First-principles data

| crystal | system | method | remark | shift of the vacuum level by the adsorbate (relative to the adsorbate-free surface) [eV] |
|---|---|---|---|---|
| F/a-HfO2 at 6.7 F atoms nm⁻² | intact adsorbed XeF2, adsorbate coverage of 0.84 per nm² | r²SCAN on r²SCAN+rVV10 geometries | one small patch, and a learned potential made the glass; the surface is metastable, as it has a lower form; at best metastable, as a reacted form is lower | -0.62 |